The reaction In-O + H2S → In-SH + H-O of one molecule with one In-O bond in vitreous InGaZnO4 (at one 2.19 Å bond picked as typical, with the attacked In bonded to 6 O, and the leaving O to 4 In at angles of 108°, 112° and 139° to the bond, with the molecule beside it, before it reacts) was studied in r2SCAN+rVV10 (remark: a learned potential made the glass; other bonds change too), where its Bader charge of the attacked In equals 1.95 e, its Bader charge of the leaving O equals -1.27 e, its Bader charge of the molecule's S equals -0.12 e and its Bader charge of the transferred H equals 0.15 e.